crystal & system & method & remark & log₁₀ of the uptake-rate ratio of TaN(100) to Si$_3$N$_4$ at 150 °C & log₁₀ of the uptake-rate ratio of TaN(100) to Si$_3$N$_4$ at 250 °C & log₁₀ of the uptake-rate ratio of TaN(100) to Si$_3$N$_4$ at 350 °C \\
\hline
bare cubic TaN(100), distorted versus amorphous Si3N4 with 4.3 NH2 and 4.3 NH per nm² & initial uptake of tris(acetylacetonato)ruthenium with no inhibitor, precursor at 10 Pa & transition-state theory on optB88-vdW//r2SCAN+rVV10 (no better than guessing on published processes) & r2SCAN+rVV10 missed its lab check on sticking probabilities; first steps on ideal surfaces, not a film's selectivity; one patch of a glass that a learned potential made; the slab has a lower form; this approach missed its lab check on selectivity; uptake on TaN(100) may be too high & 10.5 & 10 & 9.6 \\